| Crystal | Symmetry | Case | Theory | Calculated smallest direct gap [eV] | measured |
|---|---|---|---|---|---|
| cubic zinc monoxide(110) | F$\bar{4}$3m | film 4.9 angstroms in thickness | PBE+D3(BJ)+U | 1.948 | bulk ZnO (zinc blende, F-43m): band gap = 3.27 eV |